Task: estimate the DFT-HSE06 result for a (112̄0) slab of FeCo₅Pd₂ [P3m1] (d_slab = 5.1 Å) (remark: doubtful: the cells may be in different spin or electronic states, so their differences needn't come from the stated change).
Answer: work function 4.4 eV

Task: estimate the DFT-HSE06 result for P substituting for S in Mg2CuGaS4 [I-42m] (1 in 16).
Answer: computed widest gap near the Fermi level 1.530 eV, computed gap between filled and empty levels 0.879 eV, net spin moment of the cell 1 μB and largest spin moment on one atom 0.320 μB

Q: What does DFT-PBEsol give for Sb_Sn (6-fold site) in a sheet of ditin trioxide (1 out of 12)?
A: The ionization potential is 4.2 eV.

Task: estimate the SevenNet-0 (machine-learned potential) result for a (112̄0) slab of Pb₃Se₂Te [P3̄m1] (d_slab = 6.6 Å).
Answer: surface energy 0.4 J/m²